DFT results

crystal & system & theory & Hirshfeld charge on Pt [e] & Hirshfeld charge on F [e] & Hirshfeld partial charge on the acetylacetonate (acac) group [e] \\
\hline
gaseous PtF(acac) & name: (acetylacetonato)fluoroplatinum & ωB97X-D3(BJ) & 0.42 & -0.37 & -0.05 \\